{"compound": "anatase TiO2 with 1 In for Ti and 1 P for Ti in 8 formula units", "system": "lowest arrangement found, stress-free, space group Cm, the ideal anatase cell's axes a ≤ b, single domain at 0 K and fixed strain", "method": "LDA", "remark": "the same calculation in r2SCAN+rVV10 missed its lab check", "effective k value along a over ±1 MV/cm": 34.0, "induced polarization along the a axis at E = 1 MV/cm [μC cm⁻²]": 2.92, "energy storage density at 1 MV/cm along the a axis [J/cm³]": 1.46}